{"formula": "tetragonal Hf2ZrIn", "sg": "P4/mmm, #123", "xc": "HISS", "D(E) averaged from about 0.2 eV below to about 0.2 eV above EF [states/eV per atom]": 0.573, "Fermi velocity averaged over the Fermi surface [10⁵ m/s]": 3.754}
{"formula": "orthorhombic NbNi2", "sg": "Immm, #71", "case": "(001) in-plane biaxial strain of +3.6%, no out-of-plane cell relaxation", "xc": "vdW-DF-cx", "D(E) averaged from about 0.2 eV below to about 0.2 eV above EF [states/eV per atom]": 0.773, "Fermi velocity averaged over the Fermi surface [10⁵ m/s]": 3.691, "energy difference ΔE with respect to the unstrained lattice [meV/atom]": 47.95, "mean in-plane normal stress in the tension-positive convention [GPa]": 15.66}
{"formula": "cubic AlPtCu4", "sg": "F-43m, #216", "case": "with the lattice vectors of MgPtCu4", "xc": "DFT (PBEsol)", "D(E) averaged from about 0.2 eV below to about 0.2 eV above EF [states/eV per atom]": 0.391, "direction-averaged ωp [eV]": 5.139, "direction-averaged ρλ [10⁻¹⁶ Ω m²]": 11.89}
{"formula": "tetragonal WMo2", "sg": "P4/mmm, #123", "xc": "DFT-LDA", "D(E) averaged from about 0.2 eV below to about 0.2 eV above EF [states/eV per atom]": 0.550}